B<sub>2</sub>NP (P-4m2), (110)-plane biaxial strain: -1.5% / GFN1-xTB (tight binding) / wavenumber of the lowest-lying optical phonon at the Brillouin zone centre (negative if imaginary): 231.4 cm⁻¹
AgNi<sub>2</sub>VS<sub>4</sub> (P-42m), uniaxial strain ε = -1.2% along [110] / DFT-r2SCAN / wavenumber of the lowest-lying optical phonon at the Brillouin zone centre (negative if imaginary): 57.10 cm⁻¹